First-principles data

CaInNSr2 [P4/mmm] by HSE12s => volume 27.8 Å³/atom
In2MgSe6Zn2 [P1], -2% biaxial strain in the (100) plane by MACE-MPA-0 (machine-learned potential) => volume 26.9 Å³/atom
Ag2CaSi2 [I4/mmm] by MACE-MPA-0 (machine-learned potential) => volume 19.6 Å³/atom
AlAs4Ga2In [P3m1] by LDA => volume 23.5 Å³/atom